First-principles data

PBE+D3(BJ) predicts that Sn3Si2CGe4 [Imm2] (remark: doubtful) has an average DOS within approximately ±0.2 eV of the Fermi level of 0.059 states/eV per atom.
DFT (LDA) gives the (11$\bar{2}$0) facet of hexagonal TaMoC$_{2}$ [P$\bar{6}$m2] (slab thickness = 5.9 Å) an average DOS within approximately ±0.2 eV of the Fermi level of 0.683 states/eV per atom.